First-principles data

compound & symmetry & system & functional & remark & result \\
\hline
ordered NbAs$_{0.5}$P$_{0.5}$ & Imm2 & (010) face, 5.1 Å thick film & DFT-PBE & - & DOS near E$_{F}$ (about ±0.2 eV) 0.873 states/eV per atom \\
LaSbTe & P4/nmm & (100) face, 11.1 Å thick film & PW91 & doubtful & DOS near E$_{F}$ (about ±0.2 eV) 0.511 states/eV per atom \\
VSi$_{2}$ & - & (0001)-cut slab, ~11 Å thick & DFT-PBEsol & doubtful & DOS near E$_{F}$ (about ±0.2 eV) 0.896 states/eV per atom \\
ordered Hf$_{0.5}$Ti$_{0.5}$Si & P2$_{1}$/m & (110) face, 15.1 Å thick film & DFT (r2SCAN) & - & DOS near E$_{F}$ (about ±0.2 eV) 0.521 states/eV per atom \\
CoAg & P$\bar{6}$m2 & (11$\bar{2}$0) face, 5.3 Å thick film & DFT (LDA) & - & DOS near E$_{F}$ (about ±0.2 eV) 1.085 states/eV per atom; degree of spin polarisation around E$_{F}$ -61.51 %; largest on-site spin moment 1.649 μ_B \\
BaSrRuO$_{4}$ & I4mm & (100) face, 3.9 Å thick film & PW91 & - & DOS near E$_{F}$ (about ±0.2 eV) 0.699 states/eV per atom \\
ordered TiGe$_{0.5}$Si$_{1.5}$ & C2 & (100) face, 6.4 Å thick film & DFT-PBE & - & DOS near E$_{F}$ (about ±0.2 eV) 0.660 states/eV per atom \\
RuO$_{2}$ & P4$_{2}$/mnm & - & DFT-PBE & - & DOS near E$_{F}$ (about ±0.2 eV) 0.565 states/eV per atom \\